Compound; Case; Method; Remark; QTAIM charge of the attacked Ge center [e]; net Bader charge on the departing O [e]; net Bader charge on the reacting molecule's attacking H [e]; Transferred-H Bader charge [e]
non-crystalline GeO₂; reaction Ge-O + H2 → Ge-H + H-O of one molecule with one Ge-O bond, at one 1.77 Å bond picked for a low transition state and for a low product, with the attacked Ge bonded to 4 O, and the leaving O to 2 Ge at an angle of 114° to the bond, at the transition state; r2SCAN+rVV10; "a learned potential made the glass; reducing the cations instead may be far more favourable"; 2.42; -1.18; -0.30; 0.39